The Mn_Ga-v_N associate in GaN (charge +3, spin 2, about Cs symmetry, nucleus: N with 1 Mn at 1.88 Å and 3 Ga at 1.93 to 1.99 Å, 1.88 Å from the atom with the most spin, mean of 2 alike) was studied in DFT-HSE06, where its principal ¹⁴N hyperfine value (smallest in size) equals 0.85 MHz, its principal ¹⁴N hyperfine value (middle in size) equals 2.06 MHz, its principal ¹⁴N hyperfine value (largest in size) equals -2.39 MHz and its core-polarization part of the isotropic ¹⁴N hyperfine coupling equals 0.24 MHz. The Ga_Al-N_i associate in AlN (charge +2, spin 1/2, about C1 symmetry, nucleus: N with 4 Al at 1.85 to 1.91 Å, 2.85 Å from the atom with the most spin) was studied in DFT-HSE06, where its principal ¹⁴N hyperfine value (smallest in size) equals 2.85 MHz, its principal ¹⁴N hyperfine value (middle in size) equals 2.88 MHz, its principal ¹⁴N hyperfine value (largest in size) equals 7.20 MHz and its core-polarization part of the isotropic ¹⁴N hyperfine coupling equals -1.24 MHz. The C_Si-Hf_Si associate in β-Si3N4 [P63/m] (charge +1, spin 1/2, about C1 symmetry, nucleus: N with 2 Si at 1.73 Å, with the most spin) was studied in DFT-HSE06, where its principal ¹⁴N hyperfine value (smallest in size) equals -11.8 MHz, its principal ¹⁴N hyperfine value (middle in size) equals -12.5 MHz, its principal ¹⁴N hyperfine value (largest in size) equals 97.1 MHz and its core-polarization part of the isotropic ¹⁴N hyperfine coupling equals -36.1 MHz. Within DFT-HSE06, the C_N-Mg_B associate in h-BN (at the measured lattice, charge +1, spin 1/2, about Cs symmetry, nucleus: N with 2 B at 1.44 Å and 1 Mg at 2.01 Å, with the most spin, mean of 2 alike) is found to have a principal ¹⁴N hyperfine value (smallest in size) of 25.6 MHz, a principal ¹⁴N hyperfine value (middle in size) of 27.1 MHz, a principal ¹⁴N hyperfine value (largest in size) of 100 MHz and a core-polarization part of the isotropic ¹⁴N hyperfine coupling of -24.4 MHz.